Computed values

Crystal, Space group, Case, Method, Surface energy per unit area [J m-2]
TiSi, Cmmm, "(0 1 0) surface plane, 8.4-Å-thick slab", r2SCAN, 1.2
rutile IrO2, -, "(0 0 1) surface plane, 4.8-Å-thick slab", PBE, 2.6
MoAl12, Im-3, "(001) surface, 11.4 Å film", PBE, 1.2
RuCoAl2, P4/mmm, "(1 1 0) surface plane, 6.2-Å-thick slab", SevenNet-0 (machine-learned potential), 2.3